Calculated properties

According to PBEsol+SOC, a sheet of ScSbTe$_3$ has a directional harmonic mean hole mass ⟨1/m$_h$*⟩⁻¹ of 0.476 mₑ.
According to PBEsol, ZrMoO$_5$ (I4mm) has an a-axis length of 5.261 Å, a c lattice constant of 9.681 Å, a crystal density of 3.311 g/cm3, a mean nearest-neighbour (NN) spacing of 1.853 Å, a shortest center-to-vertex distance in the O coordination polyhedron of 1.794 Å and a longest O–X distance (X = first-shell neighbor) of 2.018 Å.